DFT results

We ran r2SCAN meta-GGA on MgZn4S4Se in R3m (+1% (0001) biaxial strain) and found that its strain energy is 1.823 meV per atom and its average in-plane stress (tensile positive) is 1.385 GPa.
When delafossite PdCoO2 (+2.4% [11-20]/[0001] shear strain) is calculated with PET-OMat-S (machine-learned potential), the strain energy is 1.064 meV per atom and the σ_shear is 1.314 GPa.
When B4 MgSe (+1% (0001) biaxial strain) is calculated with r2SCAN+D3(BJ)-ATM, the strain energy is 1.345 meV per atom and the average in-plane stress (tensile positive) is 0.823 GPa.
We ran r2SCAN+D3(BJ) on Ba2SrCaO4 in P2/m (+5.4% [100]/[010] shear strain) and found that its strain energy is 7.439 meV per atom and its σ_shear is 2.445 GPa.
When IrO2 in P42/mnm (+2% uniaxial strain along [110]) is calculated with SevenNet-0 (machine-learned potential), the strain energy is 3.891 meV per atom and the tension-positive uniaxial stress is 5.811 GPa.
When In3Al2N2P3 in R3m (uniaxially strained by +1.2% along [1-100]) is calculated with r2SCAN+D4, the strain energy is 0.888 meV per atom and the tension-positive uniaxial stress is 1.377 GPa.
We ran PET-OMAD-S (machine-learned potential) on rhombohedral Al4C3 (-1.5% (11-20) biaxial strain) and found that its strain energy is 5.535 meV per atom and its average in-plane stress (tensile positive) is -5.197 GPa.
We ran r2SCAN+rVV10 on Cd2Zn3SSe4 in R3m (-4.5% (11-20) biaxial strain) and found that its strain energy is 31.20 meV per atom and its average in-plane stress (tensile positive) is -4.471 GPa.
When TiF in R-3m (+2% (0001) biaxial strain) is calculated with r2SCAN+D3(BJ), the strain energy is 8.108 meV per atom and the average in-plane stress (tensile positive) is 5.085 GPa.
We ran PET-MAD-S 1.6+D3(BJ) (machine-learned potential) on PtS2Cl2 in C2/m (uniaxially strained by +2.4% along [010]) and found that its strain energy is 3.102 meV per atom and its tension-positive uniaxial stress is 2.027 GPa.
When Pb4CdSTe4 in R3m (+1.2% [11-20]/[1-100] shear strain) is calculated with PET-OMat-S (machine-learned potential), the strain energy is 0.109 meV per atom and the σ_shear is 0.078 GPa.
We ran DFT (PBEsol) on Nb2FePtSn2 in I-42d ((100) plane strained biaxially by +3%, remaining dimensions unchanged) and found that its strain energy is 38.07 meV per atom and its average in-plane stress (tensile positive) is 10.20 GPa.
When 4H-Ag in P63/mmc (-1.2% uniaxial strain along [11-20]) is calculated with HSE06 hybrid DFT (remark: doubtful), the strain energy is 0.299 meV per atom.
We ran MS1 on Rb2CaThO4 in P2/m ((010) plane strained biaxially by +3.6%, remaining dimensions unchanged) and found that its strain energy is 20.67 meV per atom and its average in-plane stress (tensile positive) is 4.662 GPa.
We ran r2SCAN meta-GGA on MgCd2S3 in P-3m1 ((0001) plane strained biaxially by -1.5%, remaining dimensions unchanged) and found that its strain energy is 5.984 meV per atom and its average in-plane stress (tensile positive) is -3.081 GPa.
When Al4P3Sb in Amm2 (uniaxially strained by -3.6% along [100]) is calculated with PET-OMAD-S (machine-learned potential), the strain energy is 7.905 meV per atom and the tension-positive uniaxial stress is -3.147 GPa.